Simulation summary

Formula, Space group, Theory, Volume per atom [Å3/atom]
Ca2Sn3O8, C2/m, DFT (PBEsol), 13.9